{"formula": "amorphous WO3", "case": "reaction W-O + H2S → W-SH + H-O of one molecule with one W-O bond, at one 1.94 Å bond picked for a low transition state, with the attacked W bonded to 5 O, and the leaving O to 2 W at an angle of 105° to the bond", "xc": "r2SCAN+rVV10", "remark": "barely checked against measurements; a learned potential made the glass; other bonds change too; its cells are open ones, with large voids; probably about 0.2 eV too low, to judge by coupled cluster on molecules; the search is unsure in glasses with a metal; the attacked bond doesn't fully break; counted from a lower form of the glass", "TS energy (relative to the isolated molecule and bare glass) [eV]": -0.22}
{"formula": "TaC", "sg": "Fm-3m", "case": "free-standing 1.34 nm thick (100) film, 6 atomic layers, 300 K, current along [001]", "xc": "PBEsol on rescaled r2SCAN geometries", "remark": "not checked against measurements", "ballistic conductance normalised to width [G₀/nm]": 15.0, "ballistic conductance per unit area [×10¹⁵ S/m²]": 0.872, "conductance per unit cross section relative to bulk in the ballistic limit": 0.917, "CRTA conductivity divided by the bulk value at identical τ": 0.819}